Computed values

1. V$_2$CrB$_6$ (P6/mmm, no. 191), Zr-on-vanadium substitution (Zr$_\text{V}$), sublattice concentration 1/12: DFT-r2SCAN substitution energy 0.28 eV
2. Zr$_2$GaSb$_3$ (P$\bar{4}$m2, no. 115), Pb-on-Ga substitution (Pb$_\text{Ga}$), sublattice concentration 1/4: PET-MAD-S 1.6 (machine-learned potential) substitution energy 0.95 eV